{"compound": "monoclinic LuHOSe", "space_group": "P2₁/m, monoclinic", "system": "(010)-oriented surface, 7.8 Å thick film", "method": "SCAN", "electron affinity χ [eV]": 2.16}
{"compound": "orthorhombic TiRh", "space_group": "Cmcm, orthorhombic", "method": "HSE06", "average DOS within approximately ±0.2 eV of the Fermi level [states/eV per atom]": 0.331}
{"compound": "hexagonal Cu₃Sn", "space_group": "P6₃/mmc, hexagonal", "system": "(0001)-oriented surface, 8.5 Å thick film", "method": "LDA", "average DOS within approximately ±0.2 eV of the Fermi level [states/eV per atom]": 0.276}
{"compound": "Cu2GeSe3", "space_group": "P31m", "system": "neutral Ge vacancy, 36-atom cell, from the pure elements", "method": "PET-OMAD-S (machine-learned potential)", "defect formation enthalpy ΔH_f [eV]": 0.40}
{"compound": "hexagonal Mn₂AsSb", "space_group": "P6̄m2, hexagonal", "system": "(112̄0)-oriented surface, 5.6 Å thick film", "method": "r2SCAN", "E_surf [J/m2]": 0.99}
{"compound": "orthorhombic FeCo₅Ni₁₂", "space_group": "Cmmm, orthorhombic", "method": "r2SCAN+rVV10", "magnetic moment [Bohr magnetons per atom]": 1.13}
{"compound": "BaYAgSe3", "space_group": "Cmcm", "method": "r2SCAN+rVV10", "enthalpy of formation [eV atom⁻¹]": -1.82}
{"compound": "monoclinic Ti₄TaRu", "space_group": "C2/m, monoclinic", "system": "Hf(Ti) (next to 1 Ru), 1 of 24 replaced", "method": "rev-vdW-DF2", "average DOS within approximately ±0.4 eV of the Fermi level [states/eV per atom]": 1.183}
{"compound": "orthorhombic KHgC₂N₂I", "space_group": "Cmcm, orthorhombic", "system": "I(Hg)⁰, relative to the pure elements, supercell of 28 atoms", "method": "PET-OMat-S+D3(BJ) (machine-learned potential)", "defect formation enthalpy ΔH_f [eV]": 1.41}
{"compound": "orthorhombic SrCuZn₂Ga", "space_group": "Imm2, orthorhombic", "method": "PET-MAD-S 1.6 (machine-learned potential)", "remark": "without LO-TO splitting", "top zone-centre optical mode [cm⁻¹]": 194}
{"compound": "tetragonal La₂AgGa₂", "space_group": "P4/mbm, tetragonal", "system": "(100)-oriented surface, 14.2 Å thick film", "method": "r2SCAN", "electron work function [eV]": 3.05}
{"compound": "tetragonal InGa₂AlAs₄", "space_group": "I4̄, tetragonal", "system": "Al(In)⁰, periodic cell with 32 atoms", "method": "r2SCAN", "calculated largest eigenvalue gap in the neighborhood of the Fermi level [eV]": 1.155, "calculated gap between the highest occupied and lowest unoccupied levels [eV]": 1.155}
{"compound": "tetragonal AgPtCu₁₀", "space_group": "I4/mmm, tetragonal", "method": "SevenNet-0 (machine-learned potential)", "Debye temperature from elastic constants [K]": 277.3}
{"compound": "monoclinic Au₃Zn₇Cu", "space_group": "Cm, monoclinic", "method": "r2SCAN", "ρ [g/cc]": 11.51, "average nearest-neighbour interatomic distance [Å]": 2.675, "unit-cell parameter a [Å]": 8.804, "b lattice parameter [Å]": 3.832, "cell parameter along the c axis [Å]": 9.788, "cell angle beta (conventional cell) [degrees]": 103.6}
{"compound": "Sr2TaRuO6", "space_group": "Fm-3m", "method": "WC", "average DOS within approximately ±0.4 eV of the Fermi level [states/eV per atom]": 0.373, "spin polarization near the Fermi level [%]": -35.34, "maximum local spin moment [μB]": 0.642}
{"compound": "orthorhombic Ti₃ZnAl", "space_group": "Cmcm, orthorhombic", "system": "(110)-oriented surface, 7.6 Å thick film", "method": "MS-PBEl", "remark": "doubtful: it includes the strain energy of another functional's geometry", "E_surf [J/m2]": 2.00}